First-principles data

At the GGA-PBEsol level, Cu₃Pd₃In₂SnSb (Pm) (biaxially strained by +1.5% in the (001) plane) shows an electronic density of states near the Fermi level (within about 0.2 eV) of 0.284 states/eV per atom and a mean biaxial stress (tension positive) of 2.715 GPa.
According to LDA, Sc₄Sb₂PTe (P4/mmm) has an electronic density of states near the Fermi level (within about 0.2 eV) of 0.296 states/eV per atom.